Computed values

With MS0, we obtain for tetragonal Li5PS (P4/mmm) an average volume per atom of 13.6 Å^3/atom.

Calculations on rhombohedral Cd5S3Se2 (R-3m) with r²SCAN yield an average volume per atom of 21.3 Å^3/atom.